the reaction Mo(PF3)4* → Mo(PF3)3* + PF3* on Si-terminated tetragonal MoSi2(112) by harmonic transition-state theory on RPBE//rev-vdW-DF2 (remark: the surface itself rearranges) → log10 of the forward rate constant in s⁻¹ (200 °C) 11.2, log10 of the forward rate constant in s⁻¹ (300 °C) 11.6, log10 of the forward rate constant in s⁻¹ (400 °C) 11.9
elementary step CH3C(C)CHCCH3* + O* → CH3C(C)CHCCH2* + OH* on Ru(0001) by harmonic transition-state theory on rev-vdW-DF2 (remark: this method missed its lab check on barriers) → log10 of the forward rate constant in s⁻¹ (200 °C, per site at unit coverages) -0.5, log10 of the forward rate constant in s⁻¹ (300 °C, per site at unit coverages) 1.9, log10 of the forward rate constant in s⁻¹ (400 °C, per site at unit coverages) 3.6, log10 of the backward rate constant in s⁻¹ (300 °C, per site at unit coverages) 5.3
Co(CH2CHCH2)(a) → Co(a) + CH2CHCH2(a) on the CoAl(110) surface terminated by both Al and Co by harmonic transition-state theory on optB88-vdW//rev-vdW-DF2 (remark: the same calculation in rev-vdW-DF2 missed its lab check on barriers; the program warned about an electronic state; the saddle has no imaginary mode on a rigid slab) → log10 of the forward rate constant in s⁻¹ (200 °C) 4.4, log10 of the forward rate constant in s⁻¹ (300 °C) 5.7, log10 of the forward rate constant in s⁻¹ (400 °C) 6.6, log10 of the backward rate constant in s⁻¹ (300 °C, per site at unit coverages) 6.5
decomposition of surface-bound CHOH to surface-bound COH and hydrogen adatom on Mo(111) by harmonic transition-state theory on RPBE//rev-vdW-DF2 → log10 of the forward rate constant in s⁻¹ (200 °C) 9.0, log10 of the forward rate constant in s⁻¹ (300 °C) 9.8, log10 of the forward rate constant in s⁻¹ (400 °C) 10.3, log10 of the backward rate constant in s⁻¹ (300 °C, per site at unit coverages) 5.2
dissociation of adsorbed Ti(CH2) into adsorbed Ti and adsorbed CH2 on the Al-terminated Al3Ti(110) surface by harmonic transition-state theory on optB88-vdW//rev-vdW-DF2 (remark: the same calculation in rev-vdW-DF2 missed its lab check on barriers; the program warned about an electronic state) → log10 of the forward rate constant in s⁻¹ (200 °C) 5.7, log10 of the forward rate constant in s⁻¹ (300 °C) 7.0, log10 of the forward rate constant in s⁻¹ (400 °C) 7.9, log10 of the backward rate constant in s⁻¹ (300 °C, per site at unit coverages) 11.5
decomposition of chemisorbed or physisorbed Al(CH3)F to surface-bound Al(CH3) and F on Al/Rh-terminated RhAl(110) by harmonic transition-state theory on rev-vdW-DF2 (remark: this method missed its lab check on barriers) → log10 of the forward rate constant in s⁻¹ (200 °C) 5.1, log10 of the forward rate constant in s⁻¹ (300 °C) 6.6, log10 of the forward rate constant in s⁻¹ (400 °C) 7.6, log10 of the backward rate constant in s⁻¹ (300 °C, per site at unit coverages) 11.5
decomposition of surface-bound CCHCH2CHCCH2CH2CHO to surface-bound CCHCH2CHCCH2CH2CO and hydrogen adatom on Ir(111) by harmonic transition-state theory on rev-vdW-DF2 (remark: this method missed its lab check on barriers) → log10 of the forward rate constant in s⁻¹ (200 °C) 12.5, log10 of the forward rate constant in s⁻¹ (300 °C) 12.6, log10 of the forward rate constant in s⁻¹ (400 °C) 12.7, log10 of the backward rate constant in s⁻¹ (300 °C, per site at unit coverages) 4.1
decomposition of surface-bound CH3CH2CO to surface-bound CH3CHCO and hydrogen adatom on Co(0001) by harmonic transition-state theory on r²SCAN+rVV10//rev-vdW-DF2 (remark: the same calculation in rev-vdW-DF2 missed its lab check on barriers) → log10 of the forward rate constant in s⁻¹ (200 °C) 6.4, log10 of the forward rate constant in s⁻¹ (300 °C) 7.5, log10 of the forward rate constant in s⁻¹ (400 °C) 8.3, log10 of the backward rate constant in s⁻¹ (300 °C, per site at unit coverages) 7.4
decomposition of chemisorbed or physisorbed CH3C(CH2)CH2 to surface-bound CH3C(CH)CH2 and H on N/Ti-terminated TiN(100) by harmonic transition-state theory on r²SCAN+rVV10//rev-vdW-DF2 (remark: the same calculation in rev-vdW-DF2 missed its lab check on barriers) → log10 of the forward rate constant in s⁻¹ (200 °C) -6.9, log10 of the forward rate constant in s⁻¹ (300 °C) -3.4, log10 of the forward rate constant in s⁻¹ (400 °C) -1.0, log10 of the backward rate constant in s⁻¹ (300 °C, per site at unit coverages) 8.8
SiFI2(ads) → SiI2(ads) + F(ads) on Si-terminated RhSi(011) (MnP type, axes b < a < c) by harmonic transition-state theory on RPBE//rev-vdW-DF2 (remark: a lower path, on which other bonds change too, may exist) → log10 of the forward rate constant in s⁻¹ (200 °C) 6.8, log10 of the forward rate constant in s⁻¹ (300 °C) 7.8, log10 of the forward rate constant in s⁻¹ (400 °C) 8.5, log10 of the backward rate constant in s⁻¹ (300 °C, per site at unit coverages) 4.2
decomposition of surface-bound CCHCCHCHCHCO to surface-bound CCHCHCHCCHC and oxygen adatom on Rh(111) by harmonic transition-state theory on r²SCAN+rVV10//rev-vdW-DF2 (remark: the same calculation in rev-vdW-DF2 missed its lab check on barriers; the slab's lower magnetic state isn't used) → log10 of the forward rate constant in s⁻¹ (200 °C) -4.2, log10 of the forward rate constant in s⁻¹ (300 °C) -1.2, log10 of the forward rate constant in s⁻¹ (400 °C) 1.0, log10 of the backward rate constant in s⁻¹ (300 °C, per site at unit coverages) -2.9
reaction Ta(CH3C(CH2)(CH3)N)(N(CH3)2)3* → Ta(N(CH3)2)3* + CH3C(CH2)(CH3)N* on Si-terminated TaSi2(10-12) by harmonic transition-state theory on r²SCAN+rVV10//rev-vdW-DF2 (remark: the same calculation in rev-vdW-DF2 missed its lab check on barriers; the barrier may be far too high, as the path may not begin at the reactant's lowest pose) → log10 of the forward rate constant in s⁻¹ (200 °C) -11.4, log10 of the forward rate constant in s⁻¹ (300 °C) -7.3, log10 of the forward rate constant in s⁻¹ (400 °C) -4.4, log10 of the backward rate constant in s⁻¹ (300 °C, per site at unit coverages) -21.3
TaNCl4* dissociation into TaCl4* and N* on the N-terminated ε-TaN(10-11) surface by harmonic transition-state theory on rev-vdW-DF2 (remark: this method missed its lab check on barriers; the barrier may be far too high, as the path may not begin at the reactant's lowest pose; only an estimate, as no saddle converged) → log10 of the forward rate constant in s⁻¹ (200 °C) 6.4, log10 of the forward rate constant in s⁻¹ (300 °C) 7.3, log10 of the forward rate constant in s⁻¹ (400 °C) 7.9, log10 of the backward rate constant in s⁻¹ (300 °C, per site at unit coverages) -0.5
decomposition of chemisorbed or physisorbed CH2CNHC to surface-bound CH2CNC and H on Co/Si-terminated CoSi(100) by harmonic transition-state theory on optB88-vdW//rev-vdW-DF2 (remark: the same calculation in rev-vdW-DF2 missed its lab check on barriers) → log10 of the forward rate constant in s⁻¹ (200 °C) -0.3, log10 of the forward rate constant in s⁻¹ (300 °C) 2.0, log10 of the forward rate constant in s⁻¹ (400 °C) 3.6, log10 of the backward rate constant in s⁻¹ (300 °C, per site at unit coverages) -1.9
CH2CH* dissociation to CH2* + CH* on RuAl(100)-Al by harmonic transition-state theory on r²SCAN+rVV10//rev-vdW-DF2 (remark: the same calculation in rev-vdW-DF2 missed its lab check on barriers) → log10 of the forward rate constant in s⁻¹ (200 °C) -8.9, log10 of the forward rate constant in s⁻¹ (300 °C) -5.3, log10 of the forward rate constant in s⁻¹ (400 °C) -2.8, log10 of the backward rate constant in s⁻¹ (300 °C, per site at unit coverages) 1.8
surface reaction cyclo[C(CH3)(SiH)CHCHCHCH](ads) → MeCp(ads) + SiH(ads) on PtSi(011) with Si termination (b < a < c setting) by harmonic transition-state theory on RPBE//rev-vdW-DF2 → log10 of the forward rate constant in s⁻¹ (200 °C) 8.9, log10 of the forward rate constant in s⁻¹ (300 °C) 9.8, log10 of the forward rate constant in s⁻¹ (400 °C) 10.3, log10 of the backward rate constant in s⁻¹ (300 °C, per site at unit coverages) 8.2
adsorbed Si2H6 + adsorbed F → adsorbed SiH3SiH2 + adsorbed HF on Si-terminated NbSi2(10-12) by harmonic transition-state theory on r²SCAN+rVV10//rev-vdW-DF2 (remark: the same calculation in rev-vdW-DF2 missed its lab check on barriers) → log10 of the forward rate constant in s⁻¹ (200 °C, per site at unit coverages) -3.4, log10 of the forward rate constant in s⁻¹ (300 °C, per site at unit coverages) -0.4, log10 of the forward rate constant in s⁻¹ (400 °C, per site at unit coverages) 1.8, log10 of the backward rate constant in s⁻¹ (300 °C, per site at unit coverages) 3.6
reaction TiBr4* + Si* → TiBr3* + SiBr* on Si-terminated C54-TiSi2(111) precovered with 8.8 Si per nm², in-plane cell area 1.36 nm² by harmonic transition-state theory on rev-vdW-DF2 (remark: this method missed its lab check on clean surfaces' barriers; may be too fast, as any rise to the separated fragments isn't counted) → log10 of the forward rate constant in s⁻¹ (200 °C, per site at unit coverages) 5.4, log10 of the forward rate constant in s⁻¹ (300 °C, per site at unit coverages) 6.6, log10 of the forward rate constant in s⁻¹ (400 °C, per site at unit coverages) 7.5
the reaction Mo(NH2)Cl3* + H* → Mo(NH2)Cl2* + HCl* on Mo/N-terminated β-Mo2N(001) by harmonic transition-state theory on RPBE//rev-vdW-DF2 (remark: the program warned about an electronic state; only an estimate, as no saddle converged) → log10 of the forward rate constant in s⁻¹ (200 °C, per site at unit coverages) -14.7, log10 of the forward rate constant in s⁻¹ (300 °C, per site at unit coverages) -9.7, log10 of the forward rate constant in s⁻¹ (400 °C, per site at unit coverages) -6.2, log10 of the backward rate constant in s⁻¹ (300 °C, per site at unit coverages) 6.1
CH3OH* → CH3O* + H* on the Ni/Si-terminated NiSi(010) surface (lattice parameters b < a < c) by harmonic transition-state theory on RPBE//rev-vdW-DF2 → log10 of the forward rate constant in s⁻¹ (200 °C) 12.2, log10 of the forward rate constant in s⁻¹ (300 °C) 12.3, log10 of the forward rate constant in s⁻¹ (400 °C) 12.4, log10 of the backward rate constant in s⁻¹ (300 °C, per site at unit coverages) 3.1, log10 of the reaction probability per collision from the gas (300 °C) -2.3
the reaction SiH2N(C(CH3)(NCH(CH3)2))(CH(CH3)2)* → iPr-amd* + SiH2* on Si-terminated NiSi2(111), iPr-amd: N,N'-diisopropylacetamidinate by harmonic transition-state theory on r²SCAN+rVV10//rev-vdW-DF2 (remark: the same calculation in rev-vdW-DF2 missed its lab check on barriers) → log10 of the forward rate constant in s⁻¹ (200 °C) 5.3, log10 of the forward rate constant in s⁻¹ (300 °C) 6.7, log10 of the forward rate constant in s⁻¹ (400 °C) 7.8, log10 of the backward rate constant in s⁻¹ (300 °C, per site at unit coverages) 6.5
elementary step Al(C2H5)3F* + * → Al(C2H5)3* + F* on Al3Ta(110) with Al termination by harmonic transition-state theory on optB88-vdW//rev-vdW-DF2 (remark: the same calculation in rev-vdW-DF2 missed its lab check on barriers; only an estimate, as no saddle converged) → log10 of the forward rate constant in s⁻¹ (200 °C) 3.4, log10 of the forward rate constant in s⁻¹ (300 °C) 5.2, log10 of the forward rate constant in s⁻¹ (400 °C) 6.4, log10 of the backward rate constant in s⁻¹ (300 °C, per site at unit coverages) 8.6
the reaction Ni(acac)2* + O* → Ni(CH3C(O)CHC(CH2)O)(acac)* + OH* on Ni(111), acac: acetylacetonate by harmonic transition-state theory on rev-vdW-DF2 (remark: this method missed its lab check on barriers; the barrier may be too low, as DFT didn't follow the whole path) → log10 of the forward rate constant in s⁻¹ (200 °C, per site at unit coverages) 5.6, log10 of the forward rate constant in s⁻¹ (300 °C, per site at unit coverages) 7.0, log10 of the forward rate constant in s⁻¹ (400 °C, per site at unit coverages) 8.0, log10 of the backward rate constant in s⁻¹ (300 °C, per site at unit coverages) 5.3
CC(O)CHC(CF2)O(ads) → CHC(CF2)O(ads) + CCO(ads) on Cu(111) by harmonic transition-state theory on optB88-vdW//rev-vdW-DF2 (remark: the same calculation in rev-vdW-DF2 missed its lab check on barriers; a lower path, on which other bonds change too, may exist) → log10 of the forward rate constant in s⁻¹ (200 °C) 5.2, log10 of the forward rate constant in s⁻¹ (300 °C) 6.7, log10 of the forward rate constant in s⁻¹ (400 °C) 7.7, log10 of the backward rate constant in s⁻¹ (300 °C, per site at unit coverages) 3.2